Computed values

| Compound | Space group | System | Method | Remark | Surface energy σ [J m⁻²] | expt. |
|---|---|---|---|---|---|---|
| ordered Rb0.5Na0.5F(110) slab | P4/mmm | t_film = 7.9 Å | PET-MAD-S 1.6 (machine-learned potential) | - | 0.04 | - |
| CuPt-ordered InP0.5As0.5(11-20) slab | - | t_film = 4.2 Å | PBE+D3(BJ) | doubtful: it includes the strain energy of another functional's geometry | 0.63 | - |
| TiO2-II | Pbcn | (001) surface, 12.2 Å film | GGA-PBEsol | - | 1.23 | TiO2 (rutile, P42/mnm): mean surface energy = 2.2 J/m² (calorimetry) |
| GeMoSi(001) slab | Cmcm | t_film = 9.3 Å | GGA-PBE | - | 1.85 | - |
| HfN2Ta(11-20) slab | P-6m2 | t_film = 4.5 Å | GGA-PBEsol | - | 2.72 | - |
| orthorhombic dicobalt phosphide(001) slab | - | t_film = 9.8 Å | PBE+rVV10L | doubtful: it includes the strain energy of another functional's geometry | 2.35 | - |
| BeCdZnSe3 | P3m1 | (11-20) surface, 7.9 Å film | PBEsol+D3(BJ) | doubtful: it includes the strain energy of another functional's geometry | 0.55 | - |
| ScAlN2 | I41/amd | (001) surface, 8.4 Å film | LAK | doubtful: it includes the strain energy of another functional's geometry | 1.42 | - |
| ordered PbS0.8Se0.2(11-20) slab | R-3m | t_film = 6.3 Å | GGA-PBEsol | - | 0.63 | - |
| ordered ZnS0.8Te0.2(100) slab | I-4m2 | t_film = 7.8 Å | LDA | doubtful: it includes the strain energy of another functional's geometry | 0.54 | - |
| ordered Sn0.5Si0.5O2(110) slab | C2221 | t_film = 5.3 Å | GGA-PBE | - | 0.38 | - |
| PtNiGeSi | P21/m | (010) surface, 7.2 Å film | PET-OMat-S (machine-learned potential) | - | 1.29 | - |
| Ge2Si4W3(100) slab | C2/m | t_film = 12.0 Å | GGA-PBE | - | 2.07 | - |
| ThCr2Si2-type BaRh2As2 | I4/mmm | (101) surface, 7.7 Å film | PET-OMAD-S (machine-learned potential) | - | 0.90 | - |
| NbW4(110) slab | I4/mmm | t_film = 9.0 Å | GGA-PBEsol | - | 3.37 | - |
| quartz (silica) | P3121 | (0001) facet, t_film = 5.5 Å | non-SCC DFTB (tight binding) | - | 1.60 | SiO2 (quartz, P3121): mean surface energy = 0.78 J/m² (powder) |
| CrB-type strontium monosilicide(001) slab | Cmcm | t_film = 8.1 Å | SevenNet-l3i5 (machine-learned potential) | - | 0.60 | - |
| B1 silver chloride(001) slab | - | t_film = 14.0 Å | GGA-PBE | - | 0.13 | - |
| GeSi3C3Sn | P3m1 | (11-20) surface, 6.7 Å film | LDA | - | 1.15 | - |
| BaH2 | Pnma | (100) surface, 13.3 Å film | r²SCAN | - | 0.43 | - |
| VWC | Pmn21 | (100) surface, 5.9 Å film | GGA-PBE | - | 3.45 | - |
| ordered Li2S0.5Se0.5(11-20) slab | R-3m | t_film = 10.4 Å | PBE+D4 | - | 0.61 | - |
| β-silicon nitride(0001) slab | - | t_film = 4.4 Å | GGA-PBE | doubtful: it includes the strain energy of another functional's geometry | 2.86 | Si3N4 (phase not stated): mean surface energy = 1.8 J/m² (clean powder) |
| ordered In0.5Ga0.5Bi(001) slab | P-4m2 | t_film = 4.8 Å | vdW-DF-cx | doubtful: it includes the strain energy of another functional's geometry | 0.44 | - |
| AlInO3(11-20) slab | R3c | t_film = 7.7 Å | PET-OMat-S (machine-learned potential) | - | 1.16 | - |
| CHfZr(100) slab | Pmn21 | t_film = 6.6 Å | GGA-PBEsol | doubtful: it includes the strain energy of another functional's geometry | 2.68 | - |
| ordered W0.25Mo0.75(0001) slab | R-3m | t_film = 3.7 Å | r²SCAN | doubtful: it includes the strain energy of another functional's geometry | 3.31 | - |
| Mg2SnO4 | Pbam | (010) surface, 4.9 Å film | SevenNet-l3i5 (machine-learned potential) | - | 0.92 | - |
| Ge2PdPt(100) slab | Pmn21 | t_film = 7.3 Å | r²SCAN | - | 1.28 | - |
| ullmannite nickel antimony sulfide(001) slab | - | t_film = 5.9 Å | MACE-MPA-0 (machine-learned potential) | - | 0.49 | - |
| IrPd3(010) slab | P21/m | t_film = 3.9 Å | PW91 | doubtful: it includes the strain energy of another functional's geometry | 1.70 | - |
| Ag2Si2Sr(100) slab | I4/mmm | t_film = 4.4 Å | SevenNet-0 (machine-learned potential) | - | 0.73 | - |